Q: What does DFT (PBEsol) give for the (010) surface of VAu [P21/m] (5.5 Å film)?
A: The density of states within about 0.2 eV of the Fermi level is 0.892 states/eV per atom.

Q: What does r2SCAN meta-GGA give for Bi2Ti2Sr2OF2 (100) [I4/mmm, tetragonal] (6.1 Å slab) (remark: doubtful)?
A: The density of states within about 0.2 eV of the Fermi level is 0.362 states/eV per atom.

Task: estimate the HSE06 hybrid DFT result for the (110) surface of Pd2InGa [P4/mmm] (6.5 Å film) (remark: doubtful).
Answer: density of states within about 0.2 eV of the Fermi level 0.513 states/eV per atom

Q: What does r2SCAN meta-GGA give for Cu3Ag2 (110) [P4/nmm, tetragonal] (8.1 Å slab)?
A: The density of states within about 0.2 eV of the Fermi level is 0.288 states/eV per atom.